Computed values

Calculations on TiIr₂ (Cmmm) with rVV10 yield an electronic DOS in a window of about ±0.2 eV centered on the Fermi energy of 0.593 states/eV per atom.